First-principles data

We ran r2SCAN+rVV10 on C4H17N8O4PS2 in P-1, no. 2 and found that its n(C 2p) per atom summed over filled states is 1.8, its C 2p-band center vs. VBM (occupied states) is -6.46 eV, its n(H 1s) per atom summed over filled states is 0.5, its H 1s-band center vs. VBM (occupied states) is -7.70 eV, its n(P 3p) per atom summed over filled states is 1.5 and its P 3p-band center vs. VBM (occupied states) is -5.42 eV. We ran r2SCAN on Sr2Ca2Au in C2/m, no. 12 and found that its n(Au 5d) per atom summed over filled states is 9.9 and its centroid of the occupied Au 5d PDOS (E_F = 0) is -4.88 eV. We ran r2SCAN on Bi2Mo2O7(TeO3)2 in P-1, no. 2 and found that its n(Te 5s) per atom summed over filled states is 1.4, its Te 5s-band center vs. VBM (occupied states) is -7.81 eV, its n(Te 5p) per atom summed over filled states is 1.9, its Te 5p-band center vs. VBM (occupied states) is -3.93 eV, its n(O 2p) per atom summed over filled states is 4.9 and its O 2p-band center vs. VBM (occupied states) is -2.56 eV. We ran r2SCAN on Ca3ZnON2 in P4/mmm, no. 123 and found that its n(Zn 3d) per atom summed over filled states is 9.9, its Zn 3d-band center vs. VBM (occupied states) is -7.26 eV, its n(O 2p) per atom summed over filled states is 5.4, its O 2p-band center vs. VBM (occupied states) is -3.30 eV, its n(N 2p) per atom summed over filled states is 4.8 and its N 2p-band center vs. VBM (occupied states) is -1.89 eV. We ran r2SCAN on Ta4NbCr in P4/mmm, no. 123 and found that its n(Ta 5d) per atom summed over filled states is 4.0, its centroid of the occupied Ta 5d PDOS (E_F = 0) is -1.86 eV, its n(Nb 4d) per atom summed over filled states is 4.4, its centroid of the occupied Nb 4d PDOS (E_F = 0) is -1.74 eV, its n(Cr 3d) per atom summed over filled states is 5.2 and its centroid of the occupied Cr 3d PDOS (E_F = 0) is -1.45 eV. When Rb3TlI4 in I4/mmm, no. 139 is calculated with r2SCAN+rVV10, the n(Rb 4p) per atom summed over filled states is 6.0, the Rb 4p-band center vs. VBM (occupied states) is -9.95 eV, the n(Tl 6s) per atom summed over filled states is 2.0, the Tl 6s-band center vs. VBM (occupied states) is -3.95 eV, the n(Tl 6p) per atom summed over filled states is 0.9 and the n(I 5p) per atom summed over filled states is 5.6. We ran r2SCAN+rVV10 on Rb2Np2SnSe6 in C2/m, no. 12 and found that its n(Rb 4p) per atom summed over filled states is 6.0, its Rb 4p-band center vs. VBM (occupied states) is -11.05 eV, its n(Np 6d) per atom summed over filled states is 2.3, its n(Np 5f) per atom summed over filled states is 3.9, its Np 5f-band center vs. VBM (occupied states) is -1.17 eV and its n(Sn 5s) per atom summed over filled states is 1.9. When BaY2Mg9 in R-3m, no. 166 is calculated with r2SCAN, the n(Ba 5p) per atom summed over filled states is 6.0, the centroid of the occupied Ba 5p PDOS (E_F = 0) is -13.88 eV, the n(Y 4d) per atom summed over filled states is 2.4 and the centroid of the occupied Y 4d PDOS (E_F = 0) is -1.04 eV. When EuCdSn in P6_3mc, no. 186 is calculated with r2SCAN, the n(Sn 5s) per atom summed over filled states is 1.4, the centroid of the occupied Sn 5s PDOS (E_F = 0) is -7.57 eV, the n(Sn 5p) per atom summed over filled states is 3.4 and the centroid of the occupied Sn 5p PDOS (E_F = 0) is -2.26 eV. When CsBaCr3F12 in C2/c, no. 15 is calculated with r2SCAN+U, the n(Cs 5p) per atom summed over filled states is 6.0, the Cs 5p-band center vs. VBM (occupied states) is -5.97 eV, the n(Ba 5p) per atom summed over filled states is 6.0, the Ba 5p-band center vs. VBM (occupied states) is -10.27 eV, the n(Cr 3d) per atom summed over filled states is 3.8 and the Cr 3d-band center vs. VBM (occupied states) is -2.23 eV. When Ca2Ga2O5 in Ima2, no. 46 is calculated with r2SCAN, the n(Ga 4s) per atom summed over filled states is 0.5, the Ga 4s-band center vs. VBM (occupied states) is -6.07 eV, the n(Ga 4p) per atom summed over filled states is 0.8, the Ga 4p-band center vs. VBM (occupied states) is -3.72 eV, the n(O 2p) per atom summed over filled states is 5.1 and the O 2p-band center vs. VBM (occupied states) is -2.28 eV. When LiGdNiPb in F-43m, no. 216 is calculated with r2SCAN, the n(Gd 5d) per atom summed over filled states is 2.5, the Gd 5d-band center vs. VBM (occupied states) is -2.01 eV, the n(Gd 4f) per atom summed over filled states is 7.1, the Gd 4f-band center vs. VBM (occupied states) is -5.15 eV, the n(Ni 3d) per atom summed over filled states is 8.9 and the Ni 3d-band center vs. VBM (occupied states) is -1.51 eV. We ran r2SCAN on Ba2Zn3In4Sn in P-4m2 and found that its n(In 5p) per atom summed over filled states is 2.8, its centroid of the occupied In 5p PDOS (E_F = 0) is -2.42 eV, its n(Sn 5s) per atom summed over filled states is 1.4, its centroid of the occupied Sn 5s PDOS (E_F = 0) is -7.51 eV, its n(Sn 5p) per atom summed over filled states is 3.0 and its centroid of the occupied Sn 5p PDOS (E_F = 0) is -3.05 eV. When Sr2MgAu4Ga3 in P-4m2, no. 115 is calculated with r2SCAN, the n(Au 5d) per atom summed over filled states is 9.7, the centroid of the occupied Au 5d PDOS (E_F = 0) is -5.04 eV, the n(Ga 4s) per atom summed over filled states is 1.5, the centroid of the occupied Ga 4s PDOS (E_F = 0) is -6.34 eV, the n(Ga 4p) per atom summed over filled states is 2.7 and the centroid of the occupied Ga 4p PDOS (E_F = 0) is -2.85 eV. We ran r2SCAN+rVV10 on BaPtAgBi2 in P4/nmm, no. 129 and found that its n(Ba 5p) per atom summed over filled states is 6.0, its centroid of the occupied Ba 5p PDOS (E_F = 0) is -13.89 eV, its n(Pt 5d) per atom summed over filled states is 9.1, its centroid of the occupied Pt 5d PDOS (E_F = 0) is -3.29 eV, its n(Ag 4d) per atom summed over filled states is 9.9 and its centroid of the occupied Ag 4d PDOS (E_F = 0) is -4.81 eV. When PdAuAl in Cmcm, no. 63 is calculated with r2SCAN, the n(Pd 4d) per atom summed over filled states is 9.4, the centroid of the occupied Pd 4d PDOS (E_F = 0) is -3.31 eV, the n(Au 5d) per atom summed over filled states is 9.6, the centroid of the occupied Au 5d PDOS (E_F = 0) is -5.42 eV, the n(Al 3p) per atom summed over filled states is 2.3 and the centroid of the occupied Al 3p PDOS (E_F = 0) is -4.61 eV. We ran r2SCAN+rVV10 on Cs2Sc7CCl18 in R-3, no. 148 and found that its n(Cs 5p) per atom summed over filled states is 6.0, its centroid of the occupied Cs 5p PDOS (E_F = 0) is -9.14 eV, its n(Sc 3d) per atom summed over filled states is 1.5, its centroid of the occupied Sc 3d PDOS (E_F = 0) is -4.78 eV, its n(C 2p) per atom summed over filled states is 3.6 and its centroid of the occupied C 2p PDOS (E_F = 0) is -2.86 eV. We ran r2SCAN on Ce3Cu4Sn4 in Immm and found that its n(Sn 5s) per atom summed over filled states is 1.4, its centroid of the occupied Sn 5s PDOS (E_F = 0) is -7.49 eV, its n(Sn 5p) per atom summed over filled states is 3.1 and its centroid of the occupied Sn 5p PDOS (E_F = 0) is -2.30 eV. When Ca2Mg3Sn4 in Cmce is calculated with r2SCAN, the n(Sn 5s) per atom summed over filled states is 1.7, the centroid of the occupied Sn 5s PDOS (E_F = 0) is -7.10 eV, the n(Sn 5p) per atom summed over filled states is 3.6 and the centroid of the occupied Sn 5p PDOS (E_F = 0) is -2.09 eV. When C10H10BiBr5N2 in P-1 is calculated with r2SCAN+rVV10, the n(N 2p) per atom summed over filled states is 3.2, the N 2p-band center vs. VBM (occupied states) is -7.11 eV, the n(H 1s) per atom summed over filled states is 0.6, the H 1s-band center vs. VBM (occupied states) is -6.63 eV, the n(Bi 6s) per atom summed over filled states is 2.0 and the Bi 6s-band center vs. VBM (occupied states) is -9.10 eV. When Ca2AlNbO6 in I4/m, no. 87 is calculated with r2SCAN, the n(Al 3p) per atom summed over filled states is 0.7, the Al 3p-band center vs. VBM (occupied states) is -3.95 eV, the n(Nb 4d) per atom summed over filled states is 2.6, the Nb 4d-band center vs. VBM (occupied states) is -3.79 eV, the n(O 2p) per atom summed over filled states is 5.1 and the O 2p-band center vs. VBM (occupied states) is -2.21 eV. We ran r2SCAN+rVV10 on ordered Ba1.5Sr0.5Ni in C2/m, no. 12 and found that its n(Ba 5p) per atom summed over filled states is 6.0, its centroid of the occupied Ba 5p PDOS (E_F = 0) is -14.29 eV, its n(Ni 3d) per atom summed over filled states is 9.1 and its centroid of the occupied Ni 3d PDOS (E_F = 0) is -1.72 eV. When La2Ni4PtGe3 in P-4m2, no. 115 is calculated with r2SCAN, the n(Pt 5d) per atom summed over filled states is 9.0, the centroid of the occupied Pt 5d PDOS (E_F = 0) is -3.45 eV, the n(Ge 4s) per atom summed over filled states is 1.4, the centroid of the occupied Ge 4s PDOS (E_F = 0) is -9.02 eV, the n(Ge 4p) per atom summed over filled states is 3.1 and the centroid of the occupied Ge 4p PDOS (E_F = 0) is -3.27 eV. We ran r2SCAN on PdZn3 in I4/mmm, no. 139 and found that its n(Pd 4d) per atom summed over filled states is 9.6, its centroid of the occupied Pd 4d PDOS (E_F = 0) is -3.64 eV, its n(Zn 3d) per atom summed over filled states is 10 and its centroid of the occupied Zn 3d PDOS (E_F = 0) is -7.86 eV. When Ca3Pd4As4 in Pmmm, no. 47 is calculated with r2SCAN, the n(Pd 4d) per atom summed over filled states is 9.3, the centroid of the occupied Pd 4d PDOS (E_F = 0) is -3.19 eV, the n(As 4s) per atom summed over filled states is 1.7, the centroid of the occupied As 4s PDOS (E_F = 0) is -11.46 eV, the n(As 4p) per atom summed over filled states is 4.0 and the centroid of the occupied As 4p PDOS (E_F = 0) is -3.43 eV. We ran r2SCAN+U on Ca2BiMnO6 in P21/m and found that its n(O 2p) per atom summed over filled states is 5.1 and its O 2p-band center vs. VBM (occupied states) is -2.80 eV. When Ba2AgGa7 in P-4m2, no. 115 is calculated with r2SCAN, the n(Ga 4p) per atom summed over filled states is 2.3 and the centroid of the occupied Ga 4p PDOS (E_F = 0) is -2.98 eV. We ran r2SCAN on MgSn(CO3)2 in R-3, no. 148 and found that its n(Sn 5s) per atom summed over filled states is 1.9, its Sn 5s-band center vs. VBM (occupied states) is -3.61 eV, its n(Sn 5p) per atom summed over filled states is 0.9, its Sn 5p-band center vs. VBM (occupied states) is -4.51 eV, its n(C 2p) per atom summed over filled states is 1.4 and its C 2p-band center vs. VBM (occupied states) is -6.97 eV. We ran r2SCAN on YbAu in Pnma, no. 62 and found that its n(Yb 5d) per atom summed over filled states is 1.8, its centroid of the occupied Yb 5d PDOS (E_F = 0) is -3.06 eV, its n(Yb 4f) per atom summed over filled states is 13.8, its centroid of the occupied Yb 4f PDOS (E_F = 0) is -0.30 eV, its n(Au 5d) per atom summed over filled states is 9.6 and its centroid of the occupied Au 5d PDOS (E_F = 0) is -5.04 eV. When CsRb2Mo3F12 in R-3m is calculated with r2SCAN+U, the n(Cs 5p) per atom summed over filled states is 6.0, the Cs 5p-band center vs. VBM (occupied states) is -6.68 eV, the n(Rb 4p) per atom summed over filled states is 6.0, the Rb 4p-band center vs. VBM (occupied states) is -9.75 eV, the n(Mo 4d) per atom summed over filled states is 3.8 and the Mo 4d-band center vs. VBM (occupied states) is -2.78 eV. When Cs4HgSb2 in R-3m, no. 166 is calculated with r2SCAN+rVV10, the n(Cs 5p) per atom summed over filled states is 6.0, the Cs 5p-band center vs. VBM (occupied states) is -9.62 eV, the n(Hg 5d) per atom summed over filled states is 9.9, the Hg 5d-band center vs. VBM (occupied states) is -7.12 eV, the n(Sb 5s) per atom summed over filled states is 1.8 and the Sb 5s-band center vs. VBM (occupied states) is -7.93 eV. When LaTh3Bi4 in Cmmm, no. 65 is calculated with r2SCAN+rVV10, the n(La 5d) per atom summed over filled states is 2.1, the n(La 4f) per atom summed over filled states is 0.2, the centroid of the occupied La 4f PDOS (E_F = 0) is -1.70 eV, the n(Th 6d) per atom summed over filled states is 2.7, the n(Th 5f) per atom summed over filled states is 0.5 and the centroid of the occupied Th 5f PDOS (E_F = 0) is -1.66 eV.